transition-state theory on rev-vdW-DF2//r2SCAN+rVV10 gives the reaction Mo(C6H6)2 → C12H11Mo* + H* (by C-H scission) at a full inhibitor layer of butanethiol (bound by BuSH → C4H9S* + ½ H2; 6.1 per nm²), less one molecule per cell, on bare W(110) (1.48 nm² cell, gas at 10 Pa) (remark: not checked against measurements; a structure isn't fully relaxed; assumes that the H is carried off; from a constrained structure, not a true saddle; the inhibitors move aside, over an unknown barrier; the reference layer relaxed to a lower form; the top may be a constrained point on the way into the layer; with estimated vibrations) a log10 of net reaction events per site per second at 150 °C, disregarding competing reactions of -16.0, a log10 of net reaction events per site per second at 250 °C, disregarding competing reactions of -13.1 and a log10 of net reaction events per site per second at 350 °C, disregarding competing reactions of -11.0.

transition-state theory on optB88-vdW//r2SCAN+rVV10 predicts that the reaction [C3H3N2]* + Ru(tmm)(CO)3 → [C3H3N2]Ru(tmm)(CO)2* + CO (Ru(tmm)(CO)3 = tricarbonyl(trimethylenemethane)ruthenium) at a full inhibitor layer of imidazole (bound by imidazole → C3H3N2* + ½ H2; 4.4 per nm²) on bare Ru(0001) (1.57 nm² cell, gas at 10 Pa) (remark: not checked against measurements; a spectator ligand has slipped on or left its metal; an unconfirmed saddle; the separated products may be too high; the top may be a constrained point on the way into the layer; with estimated vibrations) has a log10 of net reaction events per site per second at 150 °C, disregarding competing reactions of -9.0, a log10 of net reaction events per site per second at 250 °C, disregarding competing reactions of -7.5 and a log10 of net reaction events per site per second at 350 °C, disregarding competing reactions of -6.5.

transition-state theory on rev-vdW-DF2//r2SCAN+rVV10 gives the reaction [C8H18O3P]* + Ru(tmm)(CO)3 → [C8H18O3P]Ru(tmm)(CO)2* + CO (Ru(tmm)(CO)3 = tricarbonyl(trimethylenemethane)ruthenium) at a full inhibitor layer of octylphosphonic acid (bound by OctPO3H2 → PC8H18O3* + ½ H2; 5.0 per nm²) on TiN(100) (clean surface) (in-plane cell area 1.78 nm², pressure of the gas 10 Pa) (remark: not checked against measurements; from a constrained structure, not a true saddle; the final products' energy is unknown; with estimated vibrations) a log10 of net reaction events per site per second at 150 °C, disregarding competing reactions of -54.2, a log10 of net reaction events per site per second at 250 °C, disregarding competing reactions of -44.3 and a log10 of net reaction events per site per second at 350 °C, disregarding competing reactions of -37.6.

transition-state theory on rev-vdW-DF2//r2SCAN+rVV10 gives the reaction HfCp(NMe2)3 → Hf(C5H5)(NMe2)2* + NMe2* (HfCp(NMe2)3 = (cyclopentadienyl)tris(dimethylamido)hafnium) at a full inhibitor layer of isopropanol (bound by iPrOH → C3H7O* + ½ H2; 3.4 per nm²), less one molecule per cell, on clean Cu(111) (in-plane cell area 1.48 nm², pressure of the gas 10 Pa) (remark: not checked against measurements; a lower path may exist; the inhibitors move aside, over an unknown barrier; the product can fall back, so it assumes a further step that takes 1 s; with estimated vibrations) a log10 of net reaction events per site per second at 150 °C, disregarding competing reactions of -31.9, a log10 of net reaction events per site per second at 250 °C, disregarding competing reactions of -29.1 and a log10 of net reaction events per site per second at 350 °C, disregarding competing reactions of -27.2.

transition-state theory on ωB97M-V//r2SCAN+rVV10 gives the reaction O-H* + HfCl4 → O-HfCl3* + HCl at a full inhibitor layer of 1,2-ethanedithiol (bound by ethanedithiol + OH* → C2H5S2* + H2O; 3.3 per nm²), less one molecule per cell, on OH-terminated amorphous HfO₂ (6.7 OH nm⁻²) (in-plane cell area 1.19 nm², pressure of the gas 10 Pa) (remark: not checked against measurements; an unconfirmed saddle; one patch of a glass that a learned potential made; with estimated vibrations) a log10 of net reaction events per site per second at 150 °C, disregarding competing reactions of -0.3, a log10 of net reaction events per site per second at 250 °C, disregarding competing reactions of 2.3 and a log10 of net reaction events per site per second at 350 °C, disregarding competing reactions of 3.0.

transition-state theory on ωB97M-V//r2SCAN+rVV10 predicts that the reaction O-H* + SiH2I2 → O-SiH2I* + HI at a full inhibitor layer of (dimethylamino)trimethylsilane (bound by SiMe3(NMe2) + H* → SiC3H9* + C2H7N; 2.8 per nm²), less one molecule per cell, on OH-terminated amorphous SiO₂ (4.1 OH nm⁻²) (in-plane cell area 1.45 nm², pressure of the gas 10 Pa) (remark: not checked against measurements; from a constrained structure, not a true saddle; one patch of a glass that a learned potential made; the slab has a lower form; with estimated vibrations) has a log10 of net reaction events per site per second at 250 °C, disregarding competing reactions of -4.4, a log10 of net reaction events per site per second at 400 °C, disregarding competing reactions of -3.7 and a log10 of net reaction events per site per second at 550 °C, disregarding competing reactions of -3.2.